argutite (GeO2), Ir substitutional on Ge, charge 0, spin 1/2, about D2h symmetry, nucleus: Ge with 6 O at 1.86 to 1.92 Å, 2.92 Å from the atom with the most spin, mean of 2 alike | r2SCAN on HSE06 geometries | quadrupole coupling eQVzz/h of ⁷³Ge -21.5 MHz | net spin on the atom (in its Voronoi cell) -0.001 electrons
amorphous In-Ga-Zn oxide (In:Ga:Zn = 2:1:1), O atom (bonded to 2 In and 1 Ga; to 3 In and 1 Ga without the defect; 3.10 Å from the defect) at interstitial H (charge -1; as H on metal; nearest metals In at 1.8 Å, In at 2.1 Å, In at 2.8 Å, Ga at 3.1 Å and In at 3.2 Å) | r²SCAN (remark: such values missed their lab check; a learned potential made the glass; usually not the lowest form at this charge) | quadrupole coupling C_Q of ¹⁷O -4.27 MHz | field-gradient asymmetry η 0.86
H-terminated Si(111) (one H per top-layer Si atom), C atom (in C3H7O; bonded to H, O and 2 C) of reacted acetone (turned into C3H7O (with H from the slab, on Si)), coverage 0.87 per nm² | r2SCAN+rVV10 (remark: other products may be lower) | bond length C-H 1.10 Å | bond length C-O 1.44 Å | bond length C-C 1.51 Å | height above the adsorbate-free surface's top heavy atom 2.6 Å
Zn at the Σ5 symmetric tilt GB in bcc Mo with boundary plane (310) and tilt axis [001], substituting for Mo, 6.37 solute atoms per nm² | r²SCAN (remark: the solute changed the boundary's structure) | shortest Zn-Mo distance 2.56 Å | shortest Zn-Zn distance 3.15 Å | Bader charge of the Zn solute -0.47 e | expansion normal to the boundary, relative to the clean one -0.27 Å
CH3CH2CH2C* → CH3CH2CHC* + H* on Rh(100) | harmonic transition-state theory on r2SCAN+rVV10//rev-vdW-DF2 (remark: the same calculation in rev-vdW-DF2 missed its lab check on barriers) | log10 of the forward rate constant in s⁻¹ (200 °C) 8.2 | log10 of the forward rate constant in s⁻¹ (300 °C) 9.1 | log10 of the forward rate constant in s⁻¹ (400 °C) 9.8 | log10 of the backward rate constant in s⁻¹ (300 °C, per site at unit coverages) 7.2
monoclinic HfO2 (P21/c), Ta on Hf's site next to Zr on Hf's site, charge -1, spin 1, about C1 symmetry, nucleus: Ta with 7 O at 2.10 to 2.26 Å, part of the defect and with the most spin | DD-PBE0 on HSE06 geometries (remark: transition-metal guests' couplings missed their lab check; the orbital term is left out, and may be large; the isotropic part lacks core polarization) | axial ¹⁸¹Ta hyperfine coupling b (A∥ = a + 2b) -19.2 MHz
α-cristobalite SiO2(101) slab bearing 4.9 single silanols (≡Si-OH) per square nanometer of surface, band of the antisymmetric C-H stretch of CH3 bonded to N (the 3rd highest in wavenumber of 3 such; one mode per cell) at the reacting site after the step Hf-O-H* + SiH(NMe2)3 → Hf-O-SiH(NMe2)2* + HNMe2 (earlier: HfCl4 binds at O-H and loses Cl as HCl, then H2O replaces the grafted group's Cl with OH, releasing HCl (three times)), 1.6 nm² cell | r2SCAN+rVV10 (remark: not checked against measurements; the product may have lower forms) | infrared intensity (per cell, field normal to the surface) 0.3 km/mol
rock-salt MgO with 1 Hf on Mg sites and 1 Mg vacancy in a 16-formula-unit supercell, lowest arrangement found, stress-free, space group I4/mmm, pseudocubic axes a ≤ b ≤ c | r2SCAN+rVV10 (remark: not checked against measurements) | lattice constant a 4.212 Å | lattice constant b 4.212 Å | lattice constant c 4.250 Å | volume per formula unit 18.85 Å³
amorphous In-Ga-Zn oxide (In:Ga:Zn = 1:4:1), O atom (bonded to 1 In and 2 Ga; 3.96 Å from the defect) at interstitial H (charge -1; as a hydroxyl; nearest metals Ga at 2.5 Å, Zn at 2.7 Å, In at 2.7 Å, Ga at 3.0 Å and In at 3.0 Å) | HSE06 on r2SCAN geometries (remark: such values missed their lab check; a learned potential made the glass; it may ionize in a larger cell; metals trap two of the electrons, and in HSE06 such forms are almost never as stable as charge +1; includes a lasting rearrangement of the glass) | quadrupole coupling C_Q of ¹⁷O 3.08 MHz
zinc-blende CdTe (F-43m), Cl on Te's site next to In on Cd's site, charge 0, C3v symmetry, local vibrational mode: the only one, 2-fold degenerate | HSE06 at r2SCAN's lattice (remark: may lie within the host's longitudinal optical band) | harmonic wavenumber (64-site cell, one k-point) 160 cm-1
θ-Al2O3 (C2/m), vacancy of O next to interstitial H, charge +1, at a 3-fold site of O, Cs symmetry, local vibrational mode: the only one, mainly a stretch of Al-H | PBEsol at r2SCAN's lattice (remark: the H fills the vacancy) | harmonic wavenumber 1492 cm-1
rhombohedral perovskite AlLaO3, Ni substitutional on Al, net spin 0 μB at charge +1 and 1 μB at charge 0 | HISS (remark: such values missed their lab check) | relaxation energy (charge +1, from the geometry of charge 0) 1.23 eV | Huang Rhys factor (charge +1, from the geometry of charge 0) 25 | effective phonon energy (charge +1, along the +1/0 configuration coordinate) 43 meV | relaxation energy (charge 0, from the geometry of charge +1) 1.33 eV | Huang Rhys factor (charge 0, from the geometry of charge +1) 27 | effective phonon energy (charge 0, along the +1/0 configuration coordinate) 43 meV
amorphous In-Ga-Zn-O (In:Ga:Zn = 3:1:2), O atom (bonded to 3 In and 1 Zn; 3.84 Å from the defect) at interstitial H (charge +1; as a hydroxyl; nearest metals Zn at 2.5 Å, In at 2.5 Å, In at 2.8 Å, In at 2.9 Å and Ga at 2.9 Å) | r²SCAN (remark: such values missed their lab check; a learned potential made the glass) | quadrupole coupling C_Q of ¹⁷O 4.69 MHz | field-gradient asymmetry η 0.51
amorphous In-Ga-Zn oxide (In:Ga:Zn = 2:1:3), Ga atom (bonded to 5 O at 1.90 to 2.00 Å), defect-free, quenched sample 3 | r2SCAN with semicore states (remark: such values missed their lab check; a learned potential made the glass) | quadrupole coupling C_Q of ⁷¹Ga 23.3 MHz
BeTe (F-43m), in shear on (111) along [11-2], other stresses relaxed | RPBE (remark: the same calculation in r2SCAN missed its lab check; another distortion may set in much earlier) | ideal shear strength (first peak of the true stress) 6.57 GPa
wurtzite ZnO (P63mc), Cu on Zn's site next to S on O's site, charge +2, spin 1/2, about C1 symmetry, nucleus: Cu with 2 O at 1.82 Å, 1 S at 2.18 Å and 2 Zn at 2.59 to 2.72 Å, part of the defect and with the most spin | DD-PBE0 on HSE06 geometries | net spin on the atom (in its Voronoi cell) 0.550 electrons
antiparallel bilayer of CdI2-type ZnBr2 on HfSe2 sliding from AbC AcB to AbC BaC stacking, sites lettered from the bottom, anions in capitals, strained to a common lattice | r2SCAN+rVV10 (remark: not checked against measurements; rough, as the fitted sliding curve is poor) | sliding barrier (out of AbC AcB stacking) 16.22 meV per unit cell | sliding barrier per area (out of AbC AcB stacking) 1.340 meV/Å² | sliding barrier (out of AbC BaC stacking) 8.34 meV per unit cell
H interstitial in 3:1:2 (In:Al:Zn) amorphous In-Al-Zn oxide, 154-atom sample no. 1, Fermi level at the conduction band minimum, against ½H2 | HSE06 (remark: a learned potential made the glass; not checked against measurements; includes a lasting rearrangement of the glass) | formation energy at the most stable site (charge -1, as a hydroxyl beside two trapped electrons) 0.00 eV
Zn-Hf co-doped h-BN-like GaN (8.33% Zn, 8.33% Hf of cation sites), constrained to be planar, clamped to the wurtzite phase's (0001) plane at -2% biaxial strain, one quasi-random Ga40Zn4Hf4N48 cell | LDA (remark: not checked against measurements) | lattice constant a 3.129 Å | lattice constant c 5.224 Å
Si–O bond cleavage in the silicon oxynitride cluster model Si(NH2)2(OH)-OSiH3 by H3PO4 together with H3O⁺ in aqueous solution, 3 further explicit waters, etchant at 1 mol/L, its parts already together, associative path | ωB97M-V/SMD//B3LYP-D4 (remark: this method missed its lab check) | Gibbs energy of the third intermediate relative to the separated reactants (adduct, 25 °C) -17.2 kJ/mol | Gibbs energy of the fourth intermediate relative to the separated reactants (adduct, 25 °C) -80.9 kJ/mol | Gibbs energy of the fifth transition state relative to the separated reactants (Si-O forms, 25 °C) -51.8 kJ/mol | Gibbs energy of the fifth intermediate relative to the separated reactants (adduct, 25 °C) -76.0 kJ/mol | Gibbs energy of the sixth intermediate relative to the separated reactants (adduct, 25 °C) -73.3 kJ/mol | Gibbs energy of the seventh intermediate relative to the separated reactants (adduct, 25 °C) -59.7 kJ/mol
a-InGaZnO4 terminated by OH at an areal density of 6.9 nm⁻², band of the symmetric Sn-C stretch of CH3 bonded to Sn (one mode per cell) at the reacting site after the step O-SnMe3* + H2O → O-SnMe2(OH)* + CH4 (earlier: SnMe4 binds at O-H and loses Me as CH4), 1.2 nm² cell | r2SCAN+rVV10 (remark: not checked against measurements; one small patch, and a learned potential made the glass; the product may have lower forms) | infrared intensity (per cell, field normal to the surface) 4.7 km/mol
Ta at the Σ19(331)[1-10] STGB in fcc Cu, one solute atom per 1.11 nm² | RPBE (remark: the same calculation in r2SCAN missed its lab check) | segregation energy from a substitutional site in bulk Cu (negative if bound) (most stable site) -0.41 eV
monoclinic ZrO2 (P2_1/c), Au substitutional on Zr, charge +2, spin 1/2, about C1 symmetry, nucleus: O with 1 Au at 2.04 Å and 3 Zr at 2.19 to 2.42 Å, 2.71 Å from the atom with the most spin | r2SCAN on HSE06 geometries (remark: in a test radical the isotropic part was over 25% off the all-electron value) | isotropic ¹⁷O hyperfine coupling a -4.44 MHz | axial ¹⁷O hyperfine coupling b (A∥ = a + 2b) -4.92 MHz
rutile TiO2 with 4 Ti replaced by Zn and 8 by Sb in a supercell of 12 formula units, lowest arrangement found, stress-free, space group P42/mnm | r2SCAN+rVV10 (remark: not checked against measurements) | share of O in the valence band edge 0.72 | share of Zn in the valence band edge 0.24 | share of Sb in the conduction band edge 0.46 | share of O in the conduction band edge 0.44 | share of Zn in the conduction band edge 0.11
2H-AlN, defect pair of an O substitutional on N and a Ti substitutional on Al, charge +1, spin 1/2, about Cs symmetry | r2SCAN on HSE06 geometries | net spin on all the Al atoms 0.05 electrons | net spin on all the N atoms 0.04 electrons | net spin on all the O atoms 0.04 electrons | net spin on all the Ti atoms 0.87 electrons
amorphous oxide of Ga and Zn in the atomic ratio 2:1, O atom (bonded to 2 Ga and 1 Zn; 3.12 Å from the defect) at an O vacancy (charge 0; the missing O was bonded to 2 Ga and 1 Zn; nearest metals Ga at 1.4 Å, Ga at 1.7 Å, Zn at 2.1 Å, Ga at 3.5 Å and Ga at 3.8 Å) | r²SCAN (remark: such values missed their lab check; a learned potential made the glass) | quadrupole coupling C_Q of ¹⁷O 5.58 MHz | field-gradient asymmetry η 0.31
interstitial H in amorphous In-Sn oxide (In:Sn = 9:1), 153-atom sample no. 6, Fermi level at the conduction band minimum, against ½H2 | HSE06 (remark: a learned potential made the glass; not checked against measurements) | formation energy at the most stable site (charge +1) -1.89 eV | formation energy at the most stable site (charge -1, counting only the hydride at -1) 1.26 eV
the reaction (CH3)2NNH2* → CH3N(CH2)NH2* + H* on Ir(111) precovered with 1.9 (MeCp) per nm², 1.61 nm² cell | harmonic transition-state theory on RPBE//rev-vdW-DF2 (remark: may be too fast, as any rise to the separated fragments isn't counted) | log10 of the forward rate constant in s⁻¹ (200 °C) 1.7 | log10 of the forward rate constant in s⁻¹ (300 °C) 3.6 | log10 of the forward rate constant in s⁻¹ (400 °C) 4.9
amorphous In-Ga-Zn-O (In:Ga:Zn = 1:3:6), O atom (bonded to 1 In and 2 Zn; 3.76 Å from the defect) at an O vacancy holding one H (charge +1; as H on metal; the missing O was bonded to 4 Zn; nearest metals Zn at 2.0 Å, Zn at 2.0 Å, Zn at 2.9 Å, Zn at 2.9 Å and Zn at 3.3 Å) | r²SCAN (remark: such values missed their lab check; a learned potential made the glass) | quadrupole coupling C_Q of ¹⁷O 5.10 MHz | field-gradient asymmetry η 0.14
Mn at the coincidence interface of Rh(111) with N-terminated WC-type TaN(0001), substituting on the most compressed Rh site, one solute atom per 1.00 nm², matched at 16:13 surface cells, rotated by 13.9°, TaN strained by 1.5% and 1.5% | r²SCAN (remark: not checked against measurements; an idealized interface, with no sites tried inside the TaN) | segregation energy from a substitutional site in bulk Rh (negative if bound) -0.32 eV
OsAl (Pm-3m), free-standing 2.33 nm thick (110) film, 11 atomic layers, 300 K, current along [1-10] | r²SCAN (remark: not checked against measurements) | ballistic conductance per width (Fermi level shifted by -0.2 eV) 29.5 G₀/nm | ballistic conductance per width (Fermi level shifted by -0.1 eV) 29.0 G₀/nm | ballistic conductance per width (Fermi level shifted by +0.1 eV) 28.1 G₀/nm | ballistic conductance per width (Fermi level shifted by +0.2 eV) 26.3 G₀/nm
wurtzite GaN, defect pair of an In substitutional on Ga and a vacancy on the Ga sublattice, charge -1, spin 1, about Cs symmetry, nucleus: Ga with 4 N at 1.92 to 1.96 Å, 1.92 Å from the atom with the most spin, mean of 2 alike | DD-PBE0 on HSE06 geometries (remark: the isotropic part lacks core polarization) | isotropic ⁶⁹Ga hyperfine coupling a -48.6 MHz | axial ⁶⁹Ga hyperfine coupling b (A∥ = a + 2b) 0.39 MHz